DFT results

- amorphous InGaZnO4 with a low mass density of 4.75 g cm⁻³, O atom (bonded to 1 In and 3 Ga at 1.92 to 2.51 Å), pristine, quenched model 1: LAK on r2SCAN geometries (remark: such values missed their lab check; a learned potential made the glass) ¹⁷O C_Q 3.36 MHz